compound & case & functional & result \\
\hline
AuCu3-type YIn3 (111) surface & 5.3 Å thick & LDA & average DOS within approximately ±0.2 eV of the Fermi level 0.786 states/eV per atom \\
HfSnS2Se2 & Cl substituting for S in a sheet, 12.5% Cl & r²SCAN & electron work function 5.50 eV \\